formula, case, theory, remark, result
amorphous InGaZnO4 of low density (5.53 g/cm³), "O atom (neighbours Ga at 1.93 Å (which has 4 O), Ga at 1.96 Å (4 O), Ga at 1.97 Å (4 O), Ga at 2.13 Å (5 O); 2.21 Å from the defect) at an O vacancy (charge +2; the missing O was bonded to 2 Ga and 1 Zn; nearest metals Ga at 1.8 Å, Zn at 2.0 Å, Ga at 2.1 Å, Ga at 3.3 Å and Ga at 3.7 Å), 1 eV broadening, energy scale calibrated to ZnO's measured peak", r2SCAN with a full core hole, not checked against measurements; a learned potential made the glass, σ_peak of the O K-edge absorption (single peak) 1.45 Mb
amorphous In-Ga-O with In:Ga = 1:2, "O atom (neighbours Ga at 1.93 Å (which has 4 O), In at 2.17 Å (5 O), In at 2.25 Å (5 O), In at 2.37 Å (6 O)), no defects, quench #4, broadening = 1 eV, energy calibrated to expt. ZnO peak", LAK with a full core hole on r2SCAN geometries, not checked against measurements; a learned potential made the glass, O K-edge σ_abs at peak 1 of 3 1.38 Mb; O K-edge XAS peak cross-section (peak 2 of 3) 0.92 Mb; O K-edge NEXAFS cross section at the 3rd of 3 maxima 0.80 Mb
amorphous In-Zn-O with In:Zn = 5:1, "O atom (neighbours In at 2.05 Å (which has 5 O), In at 2.14 Å (6 O), In at 2.20 Å (6 O)), no defects, quench #5, broadening = 1 eV, energy calibrated to expt. ZnO peak", r2SCAN with a full core hole, not checked against measurements; a learned potential made the glass, O K-edge σ_abs at peak 1 of 3 0.88 Mb; O K-edge XAS peak cross-section (peak 2 of 3) 0.77 Mb; O K-edge NEXAFS cross section at the 3rd of 3 maxima 0.59 Mb
amorphous 1:1:2 indium-gallium-zinc oxide, "O atom (neighbours Ga at 1.92 Å (which has 4 O), Ga at 1.99 Å (4 O), In at 2.10 Å (5 O), Zn at 2.32 Å (4 O); 3.8 Å from the defect) at an O vacancy (charge +2; the missing O was bonded to 2 Ga and 1 Zn; nearest metals Zn at 1.9 Å, Ga at 2.2 Å, Zn at 2.5 Å, Zn at 2.6 Å and Ga at 2.9 Å), 1 eV smearing, energy calibration from the experimental ZnO peak position", LAK with a full core hole on r2SCAN geometries, not checked against measurements; a learned potential made the glass; includes a lasting rearrangement of the glass, O K-edge σ_abs at peak 1 of 3 1.03 Mb; O K-edge XAS peak cross-section (peak 2 of 3) 0.85 Mb; O K-edge NEXAFS cross section at the 3rd of 3 maxima 0.37 Mb
amorphous 2:1:3 indium-gallium-zinc oxide, "O atom (neighbours Zn at 1.93 Å (which has 4 O), Zn at 1.95 Å (5 O), In at 2.05 Å (5 O)), no defects, quench #4, broadening = 1 eV, energy calibrated to expt. ZnO peak", r2SCAN with half a core hole, not checked against measurements; a learned potential made the glass, O K-edge σ_abs at peak 1 of 3 1.00 Mb; O K-edge XAS peak cross-section (peak 2 of 3) 1.25 Mb; O K-edge NEXAFS cross section at the 3rd of 3 maxima 0.68 Mb
amorphous In-Ga-Zn oxide (In:Ga:Zn = 1:4:1), "O atom (neighbours Ga at 1.84 Å (which has 5 O), Ga at 1.89 Å (5 O), Ga at 2.01 Å (6 O)), defect-free, quenched sample 3, 1 eV broadening, energy scale calibrated to ZnO's measured peak", LAK with a full core hole on r2SCAN geometries, not checked against measurements; a learned potential made the glass, O K-edge σ_abs at peak 1 of 3 0.99 Mb; O K-edge XAS peak cross-section (peak 2 of 3) 0.88 Mb; O K-edge NEXAFS cross section at the 3rd of 3 maxima 0.87 Mb
amorphous Ga-Zn-O with Ga:Zn = 2:1, "O atom (neighbours Ga at 1.85 Å (which has 4 O), Zn at 1.94 Å (4 O), Zn at 2.09 Å (4 O), Zn at 2.14 Å (2 O); 2.93 Å from the defect) at an O vacancy (charge 0; the missing O was bonded to 1 Ga and 2 Zn; nearest metals Zn at 1.3 Å, Ga at 1.8 Å, Zn at 2.8 Å, Ga at 3.0 Å and Zn at 3.1 Å), 1 eV smearing, energy calibration from the experimental ZnO peak position", LAK with a full core hole on r2SCAN geometries, not checked against measurements; a learned potential made the glass; includes a lasting rearrangement of the glass, O K-edge σ_abs at peak 1 of 2 1.04 Mb; O K-edge XAS peak cross-section (peak 2 of 2) 0.37 Mb
amorphous In-Ga-O with In:Ga = 2:1, "O atom (of a hydroxyl; neighbours In at 2.09 Å (which has 7 O), In at 2.19 Å (6 O), In at 2.36 Å (6 O); H at 1.006 Å; 1.01 Å from the defect) at interstitial H (charge +1; as a hydroxyl; nearest metals In at 2.3 Å, In at 2.5 Å, In at 2.8 Å, In at 2.8 Å and In at 2.8 Å), 1 eV smearing, energy calibration from the experimental ZnO peak position", r2SCAN with half a core hole, not checked against measurements; a learned potential made the glass, O K-edge σ_abs at peak 1 of 2 0.67 Mb; O K-edge XAS peak cross-section (peak 2 of 2) 1.56 Mb
amorphous 3:1:2 indium-gallium-zinc oxide, "O atom (neighbours Zn at 1.92 Å (which has 4 O), In at 2.03 Å (5 O), In at 2.11 Å (6 O)), no defects, quench #6, broadening = 1 eV, energy calibrated to expt. ZnO peak", r2SCAN with a full core hole, not checked against measurements; a learned potential made the glass, O K-edge σ_abs at peak 1 of 3 0.85 Mb; O K-edge XAS peak cross-section (peak 2 of 3) 0.92 Mb; O K-edge NEXAFS cross section at the 3rd of 3 maxima 0.34 Mb
amorphous In-Ga-Zn oxide (In:Ga:Zn = 4:1:1), "O atom (neighbours In at 2.14 Å (which has 6 O), In at 2.18 Å (6 O), In at 2.24 Å (5 O), In at 2.40 Å (5 O)), defect-free, quenched sample 7, rearranged to a lower form, 1 eV broadening, energy scale calibrated to ZnO's measured peak", r2SCAN with half a core hole, not checked against measurements; a learned potential made the glass, O K-edge σ_abs at peak 1 of 3 1.37 Mb; O K-edge XAS peak cross-section (peak 2 of 3) 0.77 Mb; O K-edge NEXAFS cross section at the 3rd of 3 maxima 1.19 Mb
amorphous In-Ga-Zn oxide (In:Ga:Zn = 2:3:1), "O atom (neighbours Ga at 1.86 Å (which has 4 O), Ga at 2.06 Å (6 O), In at 2.20 Å (5 O), In at 2.23 Å (5 O)), defect-free, quenched sample 4, 1 eV broadening, energy scale calibrated to ZnO's measured peak", r2SCAN with a full core hole, not checked against measurements; a learned potential made the glass, O K-edge σ_abs at peak 1 of 2 1.30 Mb; O K-edge XAS peak cross-section (peak 2 of 2) 0.79 Mb
amorphous In-Zn-O with In:Zn = 1:1, "O atom (neighbours Zn at 1.92 Å (which has 4 O), Zn at 2.00 Å (5 O), In at 2.09 Å (5 O), Zn at 2.16 Å (6 O)), no defects, quench #6, broadening = 1 eV, energy calibrated to expt. ZnO peak", r2SCAN with half a core hole, not checked against measurements; a learned potential made the glass, O K-edge σ_abs at peak 1 of 2 1.04 Mb; O K-edge XAS peak cross-section (peak 2 of 2) 1.17 Mb
amorphous 2:2:1 indium-gallium-zinc oxide, "O atom (of a hydroxyl; neighbours Zn at 2.02 Å (which has 4 O), In at 2.12 Å (5 O); H at 0.978 Å; 0.98 Å from the defect) at interstitial H (charge +1; as a hydroxyl; nearest metals Zn at 2.4 Å, In at 2.4 Å, Zn at 2.6 Å, Ga at 2.7 Å and Zn at 2.9 Å), 1 eV smearing, energy calibration from the experimental ZnO peak position", r2SCAN with half a core hole, not checked against measurements; a learned potential made the glass, O K-edge σ_abs at peak 1 of 2 1.36 Mb; O K-edge XAS peak cross-section (peak 2 of 2) 0.60 Mb
amorphous In-Ga-O with In:Ga = 1:5, "O atom (of a hydroxyl; neighbours Ga at 2.10 Å (which has 6 O), In at 2.13 Å (6 O), In at 2.33 Å (5 O); H at 0.980 Å; 0.98 Å from the defect) at interstitial H (charge +1; as a hydroxyl; nearest metals Ga at 2.3 Å, In at 2.4 Å, Ga at 2.5 Å, In at 2.7 Å and Ga at 2.8 Å), 1 eV smearing, energy calibration from the experimental ZnO peak position", r2SCAN with half a core hole, not checked against measurements; a learned potential made the glass, O K-edge σ_abs at peak 1 of 2 0.63 Mb; O K-edge XAS peak cross-section (peak 2 of 2) 1.73 Mb
amorphous In-Zn-O with In:Zn = 1:2, "O atom (neighbours Zn at 1.89 Å (which has 3 O), Zn at 2.07 Å (4 O), In at 2.29 Å (6 O), In at 2.32 Å (5 O); 2.3 Å from the defect) at an O vacancy (charge 0; the missing O was bonded to 5 Zn; nearest metals Zn at 1.7 Å, Zn at 1.8 Å, Zn at 2.0 Å, Zn at 2.1 Å and Zn at 2.5 Å), 1 eV smearing, energy calibration from the experimental ZnO peak position", r2SCAN with half a core hole, not checked against measurements; a learned potential made the glass; it may ionize in a larger cell, O K-edge σ_abs at peak 1 of 3 1.31 Mb; O K-edge XAS peak cross-section (peak 2 of 3) 0.71 Mb; O K-edge NEXAFS cross section at the 3rd of 3 maxima 0.57 Mb
amorphous 3:2:1 indium-gallium-zinc oxide, "O atom (neighbours In at 2.04 Å (which has 6 O), In at 2.07 Å (5 O), In at 2.12 Å (6 O); 2.58 Å from the defect) at an O vacancy (charge 0; the missing O was bonded to 3 In and 1 Ga; nearest metals Ga at 1.6 Å, In at 2.0 Å, In at 2.6 Å, In at 2.6 Å and In at 3.6 Å), 1 eV smearing, energy calibration from the experimental ZnO peak position", r2SCAN with half a core hole, not checked against measurements; a learned potential made the glass, O K-edge σ_abs at peak 1 of 3 1.13 Mb; O K-edge XAS peak cross-section (peak 2 of 3) 0.58 Mb; O K-edge NEXAFS cross section at the 3rd of 3 maxima 1.07 Mb
amorphous Ga-Zn-O with Ga:Zn = 1:5, "O atom (of a hydroxyl; neighbours Zn at 1.92 Å (which has 4 O), Zn at 2.08 Å (5 O), Zn at 2.09 Å (4 O); H at 1.003 Å; 1.0 Å from the defect) at interstitial H (charge +1; as a hydroxyl; nearest metals Zn at 2.5 Å, Zn at 2.6 Å, Zn at 2.6 Å, Zn at 2.7 Å and Zn at 2.7 Å), 1 eV smearing, energy calibration from the experimental ZnO peak position", r2SCAN with half a core hole, not checked against measurements; a learned potential made the glass; includes a lasting rearrangement of the glass, O K-edge σ_abs at peak 1 of 3 0.72 Mb; O K-edge XAS peak cross-section (peak 2 of 3) 1.43 Mb; O K-edge NEXAFS cross section at the 3rd of 3 maxima 0.66 Mb
amorphous In-Ga-O with In:Ga = 1:1, "mean spectrum of 8 random O atoms, no defects, quench #6, broadening = 1 eV, energy calibrated to expt. ZnO peak", r2SCAN with a full core hole, not checked against measurements; a learned potential made the glass, O K-edge σ_abs at peak 1 of 2 0.82 Mb; O K-edge XAS peak cross-section (peak 2 of 2) 0.94 Mb
amorphous In-Zn-O with In:Zn = 2:1, "mean spectrum of 8 random O atoms, no defects, quench #1, broadening = 1 eV, energy calibrated to expt. ZnO peak", r2SCAN with half a core hole, not checked against measurements; a learned potential made the glass, O K-edge σ_abs at peak 1 of 2 0.89 Mb; O K-edge XAS peak cross-section (peak 2 of 2) 0.93 Mb
amorphous Ga-Zn-O with Ga:Zn = 1:1, "O atom (neighbours Ga at 1.83 Å (which has 4 O), Zn at 1.92 Å (3 O), Zn at 1.92 Å (4 O); 2.86 Å from the defect) at an O vacancy (charge 0; the missing O was bonded to 1 Ga and 2 Zn; nearest metals Ga at 1.5 Å, Zn at 1.6 Å, Zn at 1.7 Å, Zn at 3.5 Å and Zn at 3.6 Å), 1 eV smearing, energy calibration from the experimental ZnO peak position", r2SCAN with half a core hole, not checked against measurements; a learned potential made the glass, O K-edge σ_abs at peak 1 of 4 1.00 Mb; O K-edge XAS peak cross-section (peak 2 of 4) 1.01 Mb; O K-edge NEXAFS cross section at the 3rd of 4 maxima 0.64 Mb; peak absorption cross section σ_peak at the oxygen K edge (4th peak out of 4) 0.69 Mb
glassy In₂O₃, "O atom (neighbours In at 2.06 Å (which has 5 O), In at 2.15 Å (5 O), In at 2.20 Å (5 O), In at 2.33 Å (6 O)), no defects, quench #6, broadening = 1 eV, energy calibrated to expt. ZnO peak", r2SCAN with a full core hole, not checked against measurements; a learned potential made the glass, O K-edge σ_abs at peak 1 of 2 1.20 Mb; O K-edge XAS peak cross-section (peak 2 of 2) 0.72 Mb
amorphous 1:3:2 indium-gallium-zinc oxide, "O atom (neighbours Ga at 1.83 Å (which has 4 O), Ga at 1.88 Å (4 O), Zn at 2.02 Å (4 O)), no defects, quench #5, broadening = 1 eV, energy calibrated to expt. ZnO peak", LAK with a full core hole on r2SCAN geometries, not checked against measurements; a learned potential made the glass, O K-edge σ_abs at peak 1 of 4 1.15 Mb; O K-edge XAS peak cross-section (peak 2 of 4) 0.97 Mb; O K-edge NEXAFS cross section at the 3rd of 4 maxima 0.40 Mb; peak absorption cross section σ_peak at the oxygen K edge (4th peak out of 4) 0.45 Mb
amorphous Ga-Zn-O with Ga:Zn = 5:1, "O atom (neighbours Ga at 1.81 Å (which has 4 O), Ga at 1.93 Å (5 O), Zn at 1.97 Å (4 O); 2.85 Å from the defect) at an O vacancy (charge +2; the missing O was bonded to 2 Ga and 1 Zn; nearest metals Ga at 1.6 Å, Ga at 2.4 Å, Zn at 2.8 Å, Ga at 3.4 Å and Ga at 3.6 Å), 1 eV smearing, energy calibration from the experimental ZnO peak position", r2SCAN with half a core hole, not checked against measurements; a learned potential made the glass, O K-edge σ_abs at peak 1 of 3 1.39 Mb; O K-edge XAS peak cross-section (peak 2 of 3) 0.69 Mb; O K-edge NEXAFS cross section at the 3rd of 3 maxima 0.63 Mb
amorphous 1:2:1 indium-gallium-zinc oxide, "O atom (neighbours Ga at 1.81 Å (which has 4 O), Zn at 1.83 Å (3 O), Zn at 1.96 Å (4 O); 2.87 Å from the defect) at an O vacancy (charge +2; the missing O was bonded to 1 In, 1 Ga and 1 Zn; nearest metals Zn at 2.4 Å, Ga at 2.8 Å, In at 2.9 Å, Ga at 3.1 Å and Ga at 3.2 Å), 1 eV smearing, energy calibration from the experimental ZnO peak position", LAK with a full core hole on r2SCAN geometries, not checked against measurements; a learned potential made the glass, O K-edge σ_abs at peak 1 of 3 1.24 Mb; O K-edge XAS peak cross-section (peak 2 of 3) 0.79 Mb; O K-edge NEXAFS cross section at the 3rd of 3 maxima 0.36 Mb
amorphous 3:1:1 indium-gallium-zinc oxide, "O atom (neighbours Zn at 2.01 Å (which has 5 O), Zn at 2.07 Å (4 O), In at 2.11 Å (5 O), Zn at 2.13 Å (5 O)), no defects, quench #8, broadening = 1 eV, energy calibrated to expt. ZnO peak", r2SCAN with a full core hole, not checked against measurements; a learned potential made the glass, O K-edge σ_abs at peak 1 of 4 1.11 Mb; O K-edge XAS peak cross-section (peak 2 of 4) 0.61 Mb; O K-edge NEXAFS cross section at the 3rd of 4 maxima 0.44 Mb; peak absorption cross section σ_peak at the oxygen K edge (4th peak out of 4) 0.48 Mb